Calculated properties

formula  case  method  remark  activation enthalpy at 298 K (from separated reactants, singlet path) [kJ/mol]
gas-phase reaction Ru(C2H5)Cp(CO) + Si(NH2)4 → RuH(NHSi(NH2)3)(C2H5)Cp(CO)  second reactant: a molecular model of an amino group; surface modeled: silicon nitride  PW6B95-D3(BJ)//ωB97X-D3(BJ)  not checked against measurements  90.1